First-principles data

Gd4SiCl6 in Pbam; r²SCAN+rVV10; EFG V_zz (Si): -0.75 ×10²¹ V/m²; η of the EFG at Si: 0.74
MnB in Cmcm; DFT-r2SCAN; ω_p: 3.62 eV; rms Fermi velocity ⟨v_F²⟩^(1/2): 3.67 ×10⁵ m/s; product of electrical resistivity ρ and carrier mean free path λ: 15.1 ×10⁻¹⁶ Ω m²; lowest plasma frequency ω_p: 3.13 eV; maximum plasma frequency: 3.88 eV; figure of merit ρλ along the optimal transport axis: 12.1 ×10⁻¹⁶ Ω m²
Sr2Ca2Zn3Si5 in P-6m2; DFT-r2SCAN; EFG V_zz (Sr): -1.11 ×10²¹ V/m²; η of the EFG at Sr: 0.00; Sr quadrupolar coupling constant C_Q (absolute value): 8.15 MHz; highest NQR transition frequency for Sr: 1.36 MHz; EFG V_zz (Ca): -0.19 ×10²¹ V/m²; η of the EFG at Ca: 0.00
cubic potassium hexafluorosilicate; DFT-r2SCAN; mean net atomic charge of K from Bader analysis: 0.92 e; mean net atomic charge of Si from Bader analysis: 3.41 e; mean net atomic charge of F from Bader analysis: -0.87 e
intermetallic Co4NiIr3 in C2/m; DFT-r2SCAN; net spin moment: 1.42 μB per atom
intermetallic V15Ru in Pm-3m; DFT-r2SCAN; imaginary part of the interband dielectric function at 3 eV: 25; imaginary part of the interband dielectric function at 5 eV: 9.1
Ba5SrAg2 in Immm; DFT-r2SCAN; local magnetic moment on Sr: 0.07 μB
intermetallic Sc2IrZn in Fm-3m; DFT-r2SCAN; R(450 nm): 37 %; R(550 nm): 32 %; R(633 nm): 40 %; R(650 nm): 41 %